Computed values

When the elementary step CCHCHCHC(C)CHC* → CCHC(C)CHCHCC* + H* on CO-covered Ru(0001) with 3.9 preadsorbed CO per nm² (A = 1.02 nm²) is calculated with rev-vdW-DF2 (remark: the barrier may be too high, as the path starts above the reactants' lowest state), the C-H bond length in the transition state (breaking bond) is 1.42 Å, the imaginary frequency of the transition state (magnitude, rigid slab) is 603 cm⁻¹, the Bader charge on the adsorbate in the transition state (net) is -1.44 e and the zero-point vibrational energy correction to the forward reaction barrier is -0.20 eV.